{"formula": "AlMe3 adsorbed on bare Pd(111)", "case": "coverage 0.95 per nm², intact", "xc": "r2SCAN+rVV10", "remark": "partly dissociated, with a bond stretched by over 18%", "shortest bond from adsorbate Al to surface Pd [Å]": 2.40, "shortest bond from adsorbate C to surface Pd [Å]": 2.13, "largest change in Al-C bond length on adsorption [Å]": 0.369}